Computed values

## excess chlorine atom in a-Ta36Si14N50, in one cell, at the most stable site, with nearby atoms Ta 2.49, Si 2.63, N 2.67, N 2.73, N 2.74, N 2.78, Ta 2.79, N 2.83, N 2.84, Ta 2.84 Å away
r2SCAN results
remark: a learned potential made the glass
Bader charge of Cl: -0.67 e
rough partial volume of Cl: 10.8 Å³
largest displacement of a host atom (one of Ta): 0.81 Å